Compound, Space group, Theory, Result
MgCu4Sn-type Ni4YMg, -, PET-OMat-S (machine-learned potential), ΔH_f -0.40 eV/atom
ZrAg3Se4, "Pc, monoclinic", vdW-DF3-opt1, computed band gap 0.00 eV
GaAlBe2Si2As6, "P1, triclinic", PBEsol, ΔH_f -0.24 eV/atom
Lu3CaSe4, "Cmmm, orthorhombic", SevenNet-0 (machine-learned potential), atomic volume 23.4 Å³ per atom